Computed values

[r2SCAN] As3Be2Ge2P in C2: a-axis lattice thermal conductivity at room temperature (r2SCAN, phonon BTE) = 40.49 W m⁻¹ K⁻¹, lattice thermal conductivity along the b axis at room temperature (BTE, r2SCAN) = 41.74 W m⁻¹ K⁻¹, phonon thermal conductivity along the c axis at room temperature from r2SCAN Boltzmann transport calculations = 41.20 W m⁻¹ K⁻¹, cutoff MFP giving half of the total lattice thermal conductivity at room temperature by the BTE with the r2SCAN meta-GGA = 298.6 nm, average lattice thermal conductivity κ_L at room temperature without isotope scattering (Boltzmann transport equation, r2SCAN) = 44.93 W m⁻¹ K⁻¹, four-phonon contribution to the total scattering rate of heat-carrying phonons at room temperature (BTE, r2SCAN) = 5.3 %
[r2SCAN] alpha-aluminium arsenate: a-axis lattice thermal conductivity at room temperature (r2SCAN, phonon BTE) = 3.41 W m⁻¹ K⁻¹, lattice thermal conductivity along the b axis at room temperature (BTE, r2SCAN) = 3.41 W m⁻¹ K⁻¹, phonon thermal conductivity along the c axis at room temperature from r2SCAN Boltzmann transport calculations = 7.34 W m⁻¹ K⁻¹, cutoff MFP giving half of the total lattice thermal conductivity at room temperature by the BTE with the r2SCAN meta-GGA = 32.1 nm, average lattice thermal conductivity κ_L at room temperature without isotope scattering (Boltzmann transport equation, r2SCAN) = 4.72 W m⁻¹ K⁻¹, four-phonon contribution to the total scattering rate of heat-carrying phonons at room temperature (BTE, r2SCAN) = 25.9 %